Computed values

Compound	Symmetry	Functional	Absorption cross section per particle volume (C_abs/V) for a small sphere immersed in water, 400 to 700 nm [μm²/μm³]	Absorption cross section per particle volume (C_abs/V) for a small sphere immersed in water, 700 to 1350 nm [μm²/μm³]
Y2BiO2	I4/mmm	r²SCAN	27	2.9
Pt₅Pd₅Nb₂	#12	r²SCAN	8.2	2.8
Ba2CuZn3	Fmmm	r²SCAN	39	5.3
Ga₁₂Pd₆Sr	#166	r²SCAN	12	3.7
SnTaZr	#129	r²SCAN	13	5.6
Gd2Ir2Cu	Immm	r²SCAN	13	6.3
Au₇GeBi₂	#115	r²SCAN	15	3.0
Pd₄HfMg₃	#139	r²SCAN	27	5.1